r2SCAN meta-GGA predicts that an In atom (neighbours O at 2.02, 2.08, 2.12, 2.13 and 2.15 Å; nearest metal In at 3.12 Å) in amorphous oxide with a metal composition of In:Ga:Zn = 2:1:1 (pristine structure from quench run 7) (remark: not checked against measurements; a learned potential made the glass) has an In 1s binding energy shift without final-state effects, relative to the In average in the defect-free film of -0.15 eV.

PBEsol + Boltzmann transport with a constant relaxation time gives CaPtGe (Pnma) (r2SCAN structure, axes b < a < c) (remark: the same calculation in r2SCAN missed its lab check on Hall coefficients for a constant mean free path; a component's sign depends on the scattering that is assumed) an ordinary RH (B ∥ a, B → 0, 295 K) of 5.60 ×10⁻¹⁰ m³/C, an ordinary Hall coefficient for B ∥ b and ωcτ ≪ 1 at 295 K (RH < 0 for electrons) of -1.35 ×10⁻¹⁰ m³/C, an ordinary Hall resistivity per unit field ρH/B at 295 K for weak B along c (negative for electron-like conduction) of -0.122 ×10⁻¹⁰ m³/C and an ordinary Hall effect (OHE) coefficient averaged over orientations at 295 K (weak field, negative for electrons) of 1.37 ×10⁻¹⁰ m³/C.

HSE06 hybrid DFT predicts that Ga-substituted wurtzite Al0.75Sc0.25N (50% cation-site substitution) (fully relaxed, single Ga24Sc12Al12N48 SQS) (remark: the same calculation in r2SCAN+rVV10 missed its lab check) has an optical dielectric constant normal to the c-axis of 5.06 and an electronic dielectric constant along [0001] of 5.22.

transition-state theory on HSE06-D3(BJ)//r²SCAN+rVV10 gives the reaction [C2H3O2]* + HfCp(NMe2)3 → NMe2* + [C2H3O2]Hf(C5H5)(NMe2)2 (HfCp(NMe2)3 = (cyclopentadienyl)tris(dimethylamido)hafnium) at a full inhibitor layer of acetic acid (bound by AcOH + OH* → C2H3O2* + H2O; 3.4 per nm²), less one molecule per cell, on amorphous SiO2 with 4.1 OH per nm² (1.45 nm² cell, gas at 10 Pa) (remark: not checked against measurements; an unconfirmed saddle; one patch of a glass that a learned potential made; the slab has a lower form; with estimated vibrations) a log10 k_fwd (k_fwd in s⁻¹, adsorbed reactant) at 250 °C of -2.1.

r²SCAN on HSE06 geometries predicts that Co_i in m-HfO2 (charge +1, spin 1, about Ci symmetry, nucleus: Co with 4 O at 2.00 to 2.04 Å and 2 Hf at 2.48 Å, part of the defect and with the most spin) (remark: not checked against measurements) has a quadrupolar coupling constant CQ of ⁵⁹Co of 166 MHz.

transition-state theory on optB88-vdW//r²SCAN+rVV10 predicts that tetrakis(dimethylamido)hafnium adsorbed on a full inhibitor layer of butanethiol (bound by BuSH → C4H9S* + ½ H2; 6.1 per nm²), less one molecule per cell, on clean Co(0001) surface (1.47 nm² periodic slab, gas held at 10 Pa) (remark: not checked against measurements; with estimated vibrations) has a log10(equilibrium coverage) of the molecularly adsorbed species at 250 °C, as a fraction of sites and with reactions neglected of -8.4.

HSE06 on r²SCAN geometries gives a Zn atom (bonded to 4 O; 2.40 Å from the defect) at interstitial H (charge -1; as a hydroxyl; nearest metals Zn at 2.4 Å, In at 2.6 Å, In at 2.8 Å, In at 2.9 Å and In at 3.1 Å) in amorphous oxide with a metal composition of In:Ga:Zn = 5:1:6 (remark: such values missed their lab check; a learned potential made the glass; metals trap two of the electrons, and in HSE06 such forms are almost never as stable as charge +1; includes a lasting rearrangement of the glass) a ⁶⁷Zn C_Q of -19.8 MHz.

optB88-vdW//rev-vdW-DF2 predicts that the BCl(a) → B(a) + Cl(a) dissociation step on the Mo(111) facet (remark: the same calculation in rev-vdW-DF2 missed its lab check; the saddle has no imaginary mode on a rigid slab; the saddle is mainly another motion than the bond's breaking) has an activation energy from the adsorbed reactant of 0.02 eV.

transition-state theory on r²SCAN+rVV10 predicts that the reaction Si-O + H2O → Si-OH + H-O of one molecule with one Si-O bond in a-Y2Si2O7 (at one 1.57 Å bond between the attacked Si (bonded to 4 O) and the leaving O (bonded to 1 Si and 1 Y, bond angle 139°), selected for its low transition state) (remark: not checked against measurements; a learned potential made the glass; other bonds change too; may be several orders of magnitude too high; the search is unsure in glasses with a metal; the highest of 2 saddles; includes the molecule's move from another atom, where it may react more easily; rough, as the saddle's unstable mode wasn't resolved; the attacked bond doesn't fully break; a higher saddle may lie on the way; no tunnelling or back reaction) has a common logarithm of the rate constant in s⁻¹ at T = 25 °C, given a molecule neighboring the bond of -5.2.

r2SCAN meta-GGA predicts that an In atom (bonded to 6 O; 3.45 Å from the defect) at interstitial H (charge +1; as a hydroxyl; nearest metals In at 2.4 Å, In at 2.8 Å, In at 2.8 Å, In at 2.9 Å and Ga at 3.0 Å) in amorphous oxide with a metal composition of In:Ga:Zn = 4:1:1 (remark: not checked against measurements; a learned potential made the glass; without the cell's charged background, about 0.2 eV higher per unit of positive charge; with the core hole its sign may differ) has an In 1s binding energy shift without final-state effects, relative to the In average in the defect-free film of 0.49 eV and an initial-state In 1s core-level binding energy shift relative to the same atom in the defect-free structure of -0.09 eV.

LAK on r²SCAN geometries gives an O atom (bonded to 3 In and 1 Zn at 2.01 to 2.32 Å) in a-InGaZnO4 at a low density of 5.53 g/cm³ (pristine structure from quench run 5) (remark: such values missed their lab check; a learned potential made the glass) a nuclear quadrupole coupling constant C_Q of ¹⁷O of -2.24 MHz.

LAK gives tetragonal KAu4In2 (I4/mcm) (cell and coordinates from the r²SCAN meta-GGA) a specific Sharvin conductance, (001) plane of 0.580 ×10¹⁵ S/m², a specific Sharvin conductance, (100) plane of 0.294 ×10¹⁵ S/m², a specific Sharvin conductance, (110) plane of 0.286 ×10¹⁵ S/m², a specific Sharvin conductance, (101) plane of 0.477 ×10¹⁵ S/m² and a specific Sharvin conductance, (111) plane of 0.428 ×10¹⁵ S/m².

HSE06 (partly with r²SCAN force constants) + T-matrix and Boltzmann transport gives Fe_Si in c-Si (net charge -1, 1 unpaired e⁻, 1E20 defects/cc, free-carrier scattering omitted) (remark: the same calculation in r2SCAN missed its lab check on dopants that give free carriers; leaves out scattering by the defect's spin or reorientation; rough, as its electronic state depends on the k-points) a lattice thermal conductivity at 300 K with defect scattering from the mass difference only of 131 W/m-K and a lattice thermal conductivity at 300 K with defect scattering from force-constant changes only of 51.2 W/m-K.

DFT (PBEsol) predicts that magnesium vacancies in periclase (MgO) (defect charge of -2) (remark: a lower structure may have been missed; this charge state may not be the stable one) has a vacancy–O distance (6 nearest O atoms) of 2.23 Å.

r²SCAN on r²SCAN+rVV10 geometries gives the reaction Al-O + H2O → Al-OH + H-O of one molecule with one Al-O bond in a-Al2O3 (attack on Al bonded to 5 O, cleaving one typical 1.95 Å bond to O that links 3 Al, at 98° and 121° to that bond) (remark: not checked against measurements; a learned potential made the glass; other bonds change too; the search is unsure in glasses with a metal; includes a lasting rearrangement of the glass) a pre-reactive complex energy relative to the separated reactants (free molecule and empty glass) of 0.06 eV.

r²SCAN with HSE06 band edges predicts that B_N in monoclinic YAl3N4 (Cm) (ordered alloy, 2a site coordinated by 2 Al and 2 Y at an average distance of 1.99 Å) (remark: such peaks were too low in GaN) has a PL band maximum ħω_max for radiative capture of a VBM hole in charge state +1 of 1.72 eV.

PBE0-D3(BJ)//ωB97X-D3(BJ) predicts that vapor-phase NbO2(OH) splitting into neutral NbO2 and OH fragments (remark: not checked against measurements) has a bond dissociation energy D_0 of 4.81 eV.

ωB97M-V//r²SCAN+rVV10 gives the reaction In* + F* + HBr(g) → InBr* + HF(g) at a top In atom (originally bonded to 6 F) on (01-12) facet of InF3 (simulation cell with a 1.17 nm² cross-section parallel to the surface) (remark: not checked against measurements) a reaction energy of ligand uptake of -0.51 eV.

RPBE//rev-vdW-DF2 gives SiH2Cl2 adsorbed on silicon-terminated CoSi2(111) after deposition of 16.1 at./nm² of silicon (1.12 nm² of surface per periodic cell) (remark: the same calculation in rev-vdW-DF2 missed its lab check on clean surfaces) an adsorbate binding energy (negative = attractive) of 0.19 eV and a change in adsorbate binding energy from the clean surface (positive = weakened, negative = strengthened) of 0.00 eV.

r²SCAN+rVV10 predicts that monoclinic (P21/c) ZrO2 with N on 3.12% of the anion sites and H on 3.12% of the anion sites (fully relaxed Zr32O60N2H2 supercell) has a mean BEC of Zr of 5.26 e, a mean BEC of O of -2.66 e, a mean BEC of N of -3.30 e and a mean BEC of H of -0.95 e.

TASK on r²SCAN geometries gives GaN (hexagonal, P63mc) with 2.78% Si occupancy on the N site (1.2×10²¹ cm⁻³) (regularly spaced neutral dopants, constrained to the pristine r2SCAN cell, no SO coupling) (remark: not checked against measurements; the valence band edge is ill-defined) a computed mean energy of the lowest majority-spin impurity band in the gap (above the valence band edge) of 0.42 eV, a computed bottom of the lowest majority-spin impurity band in the gap (above the valence band edge) of 0.18 eV, a computed top of the lowest majority-spin impurity band in the gap (above the valence band edge) of 0.63 eV, an occupancy f of the lowest majority-spin impurity band (IB) in the gap of 100 %, a share on Si of the lowest majority-spin impurity band in the gap of 23 % and a share on Si's neighbors of the lowest majority-spin impurity band in the gap of 28 %.

HSE06+rVV10 on r²SCAN+rVV10 geometries gives one Ti atom on free-standing monolayer 1H-WSe2 with O in place of one Se of the upper face (remark: not checked against measurements; a trap on the path costs more to leave; from below, a trap on the path costs more to leave; assumes that the spin changes freely) a permeation barrier through the sheet from the upper side, relative to the adsorption site where the atom lands of 2.20 eV and an Ea for penetration of the sheet from below, from the landing site of 0.83 eV.

HSE06-D3//r²SCAN+rVV10 gives CO adsorbed on GaN(0001), with OH on three in four of the top Ga atoms and H2O on the rest (coverage 0.95 per nm², reacted: CHO2 (with OH from the surface, on Ga)) (remark: not checked against measurements; the slab has an unscreened polarization field; the surface is metastable, as it has a lower form; other products may be lower) a ΔE_ads, reactive, from the gas phase (exothermic < 0) of -1.06 eV.

HSE06 on r²SCAN geometries predicts that an interstitial Ru atom in amorphous hydrogenated silicon carbonitride, a-SiCN:H, containing 21 at.% H (averaged over the lowest-energy site in each cell) (remark: not checked against measurements; the glass is a bond-switching model; the guest binds to a flaw of the glass in some cells; charge or spin leaves the guest in some cells; this method may prefer other sites) has a transition level ε(2+/+) measured from the VBM of 0.23 eV.